DFT results

Within HISS, La replacing Hf (LaHf) in hafnia (HfO₂) (Pca2₁, #29) (net spin 2 μB at charge +1 and 1 μB at charge 0, in a metastable form at charge 0) (remark: the same atoms are lower as another defect; such values missed their lab check) is found to have a vertical luminescence energy for conduction-band electron capture, initial defect charge +1 of 4.21 eV and a Franck-Condon photoionization energy for hole release from charge +1 of 2.76 eV.
Vanadium replacing Ga in monoclinic gallium(III) oxide (on the Ga site with 6 O neighbours at a mean 2.00 Å, net spin 0 μB at charge +2 and 1 μB at charge +1, in a metastable form at charge +2) was studied in HSE06 (remark: such energies were too low in their lab check), where its vertical luminescence energy for conduction-band electron capture, initial defect charge +2 equals 1.94 eV.